DFT results

| Compound | Symmetry | System | Theory | V/N [Å³/atom] |
|---|---|---|---|---|
| SnCd2HgS4 | I-42m | - | DFT (LDA) | 25.8 |
| Ti2Ta5 | I4/mmm | -1.2% biaxial strain in the (100) plane | EAM (force field) | 17.8 |